Simulation summary

At the HSE12s level, Cu₃AgZn₂Si₂S₈ (P1) (remark: doubtful: it includes the strain energy of another functional's geometry) shows an energy of mixing from Cu2ZnSiS4 and Ag2ZnSiS4 in the Pmn21 structure of 8.061 meV/atom.